DFT results

formula	space group	system	functional	remark	result
monoclinic (P21/c) Hf0.5Zr0.5O2 with Er on 6.25% of the cation sites and compensating vacancies on 1.56% of the O sites	-	clamped to the polar phase's (001) plane at +2% biaxial strain, in its own lowest orientation, one quasi-random Hf15Zr15Er2O63 cell	r²SCAN	not checked against measurements	mean static k value at fixed strain 18.5; clamped out-of-plane static permittivity, with the long and twofold axes both in the film plane 20.6; mean electronic dielectric constant 4.61; lowest principal static κ at fixed strain 16.0; median principal value of the static relative permittivity tensor, constant strain 18.8; highest principal static k value at fixed strain 20.7
amorphous Ga-Zn oxide (Ga:Zn = 1:1)	-	Zn atom (neighbours O at 1.92, 1.93, 1.97 and 2.02 Å; nearest metal Ga at 2.93 Å; 4.9 Å from the defect) at an O vacancy holding one H (charge 0; as H on metal; the missing O was bonded to 2 Ga and 1 Zn; nearest metals Ga at 1.9 Å, Ga at 1.9 Å, Zn at 2.0 Å, Ga at 3.6 Å and Ga at 3.6 Å)	r²SCAN	a learned potential made the glass; it may ionize in a larger cell; this form is never the stable one in HSE06	N_s↑ − N_s↓ in the atom's PAW sphere 0.004 electrons; α minus β p-electron population in the atom's PAW sphere 0.003 electrons; l = 2 spin population in the atom's PAW augmentation sphere 0.002 electrons
gaseous HCS⁻	-	singlet, anion of: thioformyl radical	ωB97X-D3(BJ)	-	internuclear separation R(C–S) 1.665 Å; internuclear separation R(C–H) 1.116 Å; H–C–S angle 106 deg
zinc-blende InP	F-43m	vacancy of P, charge +2, spin 1/2, about C3v symmetry, nucleus: In with 3 P at 2.51 Å, with the most spin, mean of 3 alike	DD-PBE0 on HSE06 geometries	this charge is never the stable one; the isotropic part lacks core polarization	isotropic part of the ¹¹⁵In hyperfine interaction 112 MHz; anisotropic ¹¹⁵In hyperfine interaction constant b (A∥ = a + 2b) 41.4 MHz
4H-SiC	P63mc	I on C's site, 4H polytype, hexagonal (h) C site, charge +3, no free-carrier scattering, 1e20 defects/cm³, averaged over directions	PBEsol (partly with r2SCAN force constants) + T-matrix and Boltzmann transport	the same calculation in r2SCAN missed its lab check on dopants that give free carriers; the defect's scattering is probably a little low; from a small supercell, whose images affect the defect strongly	lattice thermal conductivity κ_L at 200 K 186 W/(m·K); lattice thermal conductivity κ_L at 400 K 102 W/(m·K); lattice thermal conductivity κ_L at 600 K 74.4 W/(m·K)
amorphous InGaZnO4 of low density (5.24 g/cm³)	-	O atom (bonded to 1 In and 2 Zn; 3.76 Å from the defect) at an O vacancy (charge +2; the missing O was bonded to 1 In, 1 Ga and 1 Zn; nearest metals In at 2.6 Å, Zn at 2.9 Å and Zn at 3.4 Å)	r²SCAN	such values missed their lab check; a learned potential made the glass; includes a lasting rearrangement of the glass	C_Q (e²qQ/h) of ¹⁷O 5.46 MHz; quadrupolar asymmetry parameter η_Q 0.55
Si0.5Ge0.5(100)-2×1 with one Cl per dimer atom, post-replacement of 6.5 Cl/nm² with F	-	removal of one surface atom as SiF3(g), A = 1.23 nm² per surface cell	r2SCAN+rVV10	not checked against measurements; a rebuilt layer, which a real surface needn't reach; an upper bound; one random arrangement of the alloy	E_removal (easiest site found, any ligands from the surface) 3.03 eV
an isolated pair of neutral Re and Hg atoms	-	lowest electronic state found, spin-unrestricted	scalar-relativistic MP2	less sure, as one determinant describes the pair poorly; unlike r2SCAN's	net number of unpaired electrons at 1.8 Å 5
an isolated pair of neutral Cr and Sn atoms	-	lowest electronic state found, spin-unrestricted	scalar-relativistic r2SCAN	spin-contaminated, so the true ground state's may differ	net number of unpaired electrons at 0.45 Å 0.00; net number of unpaired electrons at 1 Å 0.00; net number of unpaired electrons at 1.1 Å 0.00; net number of unpaired electrons at 1.2 Å 2; net number of unpaired electrons at 1.4 Å 4; net number of unpaired electrons at 1.5 Å 4
Ge	-	Cr in an interstitial position, in the most stable geometry along its diffusion pathway	HSE	the same calculation in r2SCAN missed its lab check	relaxation volume of the defect with charge +1, electron chemical potential at the VBM 13.5 Å³; Ω_rel for q = +1 with E_F at the conduction-band minimum 21.6 Å³
an isolated pair of neutral Br and Os atoms	-	lowest electronic state found, head-on collision, by centre-of-mass energy	scalar-relativistic PBE0	not checked against measurements; lacks spin-orbit coupling, which matters here	apsis of the collision at 1 eV 1.821 Å; apsis of the collision at 3 eV 1.752 Å; apsis of the collision at 10 eV 1.610 Å; apsis of the collision at 30 eV 1.414 Å; apsis of the collision at 100 eV 1.162 Å
amorphous SiO2 surface with an OH density of 4.1 nm⁻²	-	reaction O-[C4H12NSi]* + HfCp2Me2 → O-Hf(C5H5)2Me* + [C4H12NSi]Me (HfCp2Me2 = bis(cyclopentadienyl)dimethylhafnium) at a full inhibitor layer of bis(dimethylamino)dimethylsilane (bound by SiMe2(NMe2)2 + H* → SiC4H12N* + C2H7N; 2.1 per nm²), slab cell with a surface area of 1.45 nm²	r2SCAN+rVV10	not checked against measurements; one patch of a glass that a learned potential made; the slab has a lower form	reaction energy from the separated reactants to the adsorbed products -0.92 eV; energy of the separated products relative to the separated reactants -0.33 eV
diamond cubic Si	Fd-3m	S on Si's site next to interstitial Cl, charge 0, spin 1/2, about Cs symmetry, nucleus: Si with 3 Si at 2.30 to 2.31 Å, with the most spin	PBEsol on HSE06 geometries	the isotropic part lacks core polarization	²⁹Si isotropic hyperfine coupling constant -54.1 MHz; b(²⁹Si) (A∥ = a + 2b) -35.9 MHz
H-transfer step NH3(ad) + hfac(ad) → NH2(ad) + hfacH(ad) on the (211) facet of Rh	-	Hhfac: hexafluoroacetylacetone (enol), hfac: hexafluoroacetylacetonate	harmonic transition-state theory on rev-vdW-DF2	this method missed its lab check on barriers	log10 of the backward rate constant in site⁻¹ s⁻¹ at 300 °C and unit coverages 3.8
gas-phase reaction Si(CH3)2(N(CH3)2)2 + Si(NH2)4 → Si(CH3)2(N(CH3)2)(NHSi(NH2)3) + HN(CH3)2	-	second reactant: a molecular model of an amino group; surface modeled: silicon nitride	PW6B95-D3(BJ)//ωB97X-D3(BJ)	not checked against measurements	activation enthalpy at 298 K relative to the separated reactants on the singlet surface 131.4 kJ/mol
first intermediate for Ti-O bond breaking with aqueous HF2⁻ as the etching species (TiO2 represented by the Ti(OH)3-OTi(OH)3 cluster)	-	3 further explicit waters, etchant at 1 mol/L, a path on which the metal first binds the new group; at this point: with the bond whole and a new group other than water on the metal	ωB97M-V/SMD//B3LYP-D4	-	Wiberg bond order between the central Ti and the leaving O 0.93; IAO-derived charge of the titanium center 1.56 e; IAO partial charge of the leaving oxygen atom -0.76 e; Wiberg bond order of the new Ti–F bond 0.74
hydroxyl-covered monoclinic HfO2(-111) with OH densities of 2.3 nm⁻² (terminal) and 2.3 nm⁻² (bridging)	-	Hf atom (in C5H6HfO; bonded to O and 5 C, and to 3 O of the surface) of the adsorbed product of the step (O)2Hf(C5H5)(NMe2)* + H2O → (O)2Hf(C5H5)(OH)* + HNMe2 (earlier: HfCp(NMe2)3 binds at O-H and loses NMe2 as HNMe2, then the grafted group loses NMe2 as HNMe2 to another O-H), coverage 0.76 × 10¹⁴ cm⁻²	PBEsol ΔSCF on r2SCAN+rVV10 geometries	its lab check passed, but had no case like this; its calibration, in a metal, may not carry over; the product may have lower forms; less sure for a transition metal in a compound	Hf 4f7/2 binding energy (referenced to the vacuum level of the adsorbate-free surface, calibrated to one measured line) 20.85 eV
beta-Ga2O3	C2/m	C on O's site next to N on O's site, charge 0, spin 1/2, on the O site with 3 Ga at a mean 1.87 Å and the O site with 3 Ga at a mean 1.87 Å, about Cs symmetry, nucleus: C with 1 N at 1.43 Å and 3 Ga at 2.01 to 2.06 Å, part of the defect and with the most spin	HSE	this charge is never the stable one	carbon-13 contact hyperfine coupling 40.3 MHz; b(¹³C) (where A∥ = a + 2b) 48.7 MHz; spin-up minus spin-down electron count in the atom's Voronoi cell 0.498 electrons; N_s↑ − N_s↓ in the atom's PAW sphere 0.015 electrons; net p-electron spin within the atom's projector augmented-wave sphere 0.262 electrons
c-Si (Fd-3m) at a substitutional Ga doping level of 9.2×10²⁰ cm⁻³ (atomic fraction 1.85%)	-	periodic neutral impurities, r2SCAN lattice of the undoped host, spin-orbit coupling neglected	TASK on r2SCAN geometries	not checked against measurements	Fermi level position below the valence band maximum of the undoped host at the same hole concentration with a jellium background 0.323 eV
NaCl	Fm-3m	(211) cleavage, separated between two adjacent mixed Na–Cl layers, originally 1.14 Å apart	r2SCAN+rVV10 on r2SCAN geometries	not checked against measurements	relaxed work of separation W_sep in the 1×1 surface cell (both surfaces combined) 1.265 J/m^2; unrelaxed work of separation (both surfaces combined) 1.693 J/m^2; maximum traction under rigid separation (estimated at the r2SCAN peak-traction opening) 6.67 GPa
gaseous TaF4(NHtBu)	-	name: (tert-butylamido)tetrafluorotantalum	r2SCAN-D4//ωB97X-D3(BJ)	not checked against measurements	VIE 9.73 eV; EA_vert 0.38 eV; adiabatic electron affinity 0.66 eV; vertical photodetachment energy of the anion 1.34 eV
hydroxylated monoclinic ZrO2 (-111) surface with a bridging OH density of 4.5 nm⁻²	-	reaction O-H* + Hf(NMe2)4 → O-Hf(NMe2)3* + HNMe2 (Hf(NMe2)4 = tetrakis(dimethylamido)hafnium) at a full inhibitor layer of butanethiol (bound by BuSH + OH* → C4H9S* + H2O; 3.0 per nm²), 10 Pa gas pressure, 1.33 nm² cell	transition-state theory on r2SCAN+rVV10	not checked against measurements; with estimated vibrations	log10 of the prefactor of the reaction from the adsorbed state in s⁻¹ at 250 °C 7.1; common logarithm of the forward reaction rate coefficient (per second, from the adsorbed state) at 250 °C -4.7
bare α-Al2O3(0001)	-	Si atom (in SiH3; bonded to 3 H, and to O of the surface) of reacted SiH4 (split into SiH3 (on Al and O) and H (on Al)), coverage 0.73 per nm²	PBEsol ΔSCF on r2SCAN+rVV10 geometries	not checked against measurements; other products may be lower	silicon 2p3/2 core-electron binding energy shift (ΔCEBE) from Si bonded to 4 H in gaseous SiH4 -0.14 eV
amorphous InGaZnO_x (In/Ga/Zn molar ratio 2/2/1)	-	O atom (bonded to 2 In and 1 Ga; to 2 In and 2 Ga without the defect; 3.89 Å from the defect) at interstitial H (charge +1; as a hydroxyl; nearest metals Zn at 2.4 Å, In at 2.6 Å, In at 2.7 Å, Zn at 2.8 Å and Ga at 2.9 Å)	r²SCAN	not checked against measurements; a learned potential made the glass; without the cell's charged background, about 0.2 eV higher per unit of positive charge; with the core hole its sign may differ	O 1s XPS binding energy shift (initial-state approximation) referenced to the mean of all O sites in the defect-free film -0.08 eV; initial-state contribution to the O 1s binding energy shift, referenced to the same atom with no defect present -0.22 eV
isolated slab with 5 metal-atom layers built from bulk P21/c Hf0.5Zr0.5O2 in the (111) orientation	-	Hf/Zr alternating plane by plane, ε_xx = ε_yy = +1.5%, unpassivated	r2SCAN+rVV10	this method missed its lab check	cation layer 1–2 spacing change vs. bulk (layer 1 at surface, avg. of both sides) -0.4 %; cation layer 2–3 spacing change vs. bulk (layer 1 at surface, avg. of both sides) 0.1 %
SiCl3 adsorbed on Si-terminated tetragonal MoSi2(112)	-	-	r2SCAN+rVV10//rev-vdW-DF2	the same calculation in rev-vdW-DF2 missed its lab check; some starts fell apart, so it may be short-lived	formation energy referenced to gas-phase HCl, SiH4 and H2 -3.68 eV
free pair of neutral cadmium and gold atoms	-	spin-polarized (unrestricted), lowest state found	scalar-relativistic PBE0	unlike r2SCAN's	net number of unpaired electrons at 0.5 Å 3
Σ53 (6-41)[11-2] symmetric tilt grain boundary in CsCl-type RuAl	-	-	r²SCAN	not checked against measurements	grain-boundary energy γ_GB 1.757 J/m^2; excess volume divided by interface area, δV 0.35 Å
Ga–P hydrolysis (cluster: Ga(OH)2(H2O)-PH2, model for: GaP, reagent and solvent: water)	-	no further explicit waters, etchant at 1 mol/L, hydrolysis	B3LYP-D4/C-PCM	this method missed its lab check; the metal has fewer neighbors than in many solids, so may react far more easily than its film; the metal may hold too few waters; ωB97M-V's barriers on metals are below measured ones	increase in Gibbs energy at 25 °C across the pair of points setting the barrier in ωB97M-V 72.3 kJ/mol
clean NiAl(110)	-	F atom (bonded to Al of the surface; one of 2 alike) of reacted SF6 (split into F3S (on Ni) and 3 × F (on Al)), coverage 1.08 × 10¹⁴ cm⁻²	r2SCAN ΔSCF on r2SCAN+rVV10 geometries	not checked against measurements; other products may be lower	ΔBE(F 1s) vs. F bonded to S in SF6(g) (adsorbate-free surface work function Φ added) -6.58 eV; F 1s initial-state shift vs. S-bound F in SF6(g), adsorbate-free surface work function added -3.31 eV; F 1s final-state shift (screening part only) vs. S-bonded F in SF6(g), after adding the adsorbate-free surface work function -3.27 eV
gas-phase oxidative addition Rh(acac)(cod) + HI → RhH(acac)(cod)I	-	acac: acetylacetonate, cod: 1,5-cyclooctadiene	PW6B95-D3(BJ)//ωB97X-D3(BJ)	the same calculation in ωB97M-V missed its lab check on activation energies	activation enthalpy at 298 K relative to the separated reactants on the singlet surface 7.2 kJ/mol
amorphous In-Ga-Zn oxide (In:Ga:Zn = 5:1:6)	-	O atom (neighbours Ga at 1.89 Å (which has 4 O), Zn at 1.90 Å (4 O), In at 2.17 Å (4 O), In at 2.36 Å (6 O); 2.44 Å from the defect) at interstitial H (charge -1; as H on metal; nearest metals Zn at 1.9 Å, In at 2.0 Å, In at 2.2 Å, Zn at 3.2 Å and Ga at 3.3 Å)	r²SCAN	not checked against measurements; a learned potential made the glass; usually not the lowest form at this charge; without the cell's charged background, about 0.2 eV higher per unit of positive charge; with the core hole its sign may differ	O 1s XPS binding energy shift (initial-state approximation) referenced to the mean of all O sites in the defect-free film 0.55 eV; initial-state contribution to the O 1s binding energy shift, referenced to the same atom with no defect present -0.46 eV